First-principles data

CaPdPtGe2 (100) surface [I-4m2, tetragonal], 6.4 Å slab
functional: r2SCAN
specific surface energy: 1.00 J/m^2

V8Mo (100) surface [I4/mmm, tetragonal], 13.4 Å slab
functional: LDA
remark: doubtful: it includes the strain energy of another functional's geometry
specific surface energy: 2.95 J/m^2

TiPd4 (110) surface [I4/m, tetragonal], 13.1 Å slab
functional: PBEsol
specific surface energy: 1.99 J/m^2

NiVO4 (001) surface [C2/m, monoclinic], 12.0 Å slab
functional: PBEsol
remark: doubtful
specific surface energy: 0.48 J/m^2

W2B (tungsten hemiboride) [I4/mcm, tetragonal], (101) surface plane, 5.4 Å slab
functional: AM05
remark: doubtful: it includes the strain energy of another functional's geometry
specific surface energy: 3.87 J/m^2

HfCoSi (001) surface [Pnma, orthorhombic], 7.0 Å slab
functional: HISS
remark: doubtful: it includes the strain energy of another functional's geometry
specific surface energy: 3.07 J/m^2

Pt4Ag5 (100) surface [I4/mmm, tetragonal], 8.5 Å slab
functional: PBEsol
specific surface energy: 1.58 J/m^2

CaZr4Zn5 (101) surface [P4/mmm, tetragonal], 6.6 Å slab
functional: HSE06
remark: doubtful: it includes the strain energy of another functional's geometry
specific surface energy: 1.68 J/m^2

IrCo2 [C2/m], (001) surface, 11.6 Å film
functional: r2SCAN
specific surface energy: 2.46 J/m^2

ordered Sr0.8Ca0.2O (110) surface [I4/m, tetragonal], 11.3 Å slab
functional: PBEsol
specific surface energy: 0.93 J/m^2

Fe2Co2Ni (100) surface [I4mm, tetragonal], 4.9 Å slab
functional: HSEsol
remark: doubtful: it includes the strain energy of another functional's geometry
specific surface energy: 2.44 J/m^2

In2GaP2Sb (010) surface [Cm, monoclinic], 4.2 Å slab
functional: HSE06
specific surface energy: 0.43 J/m^2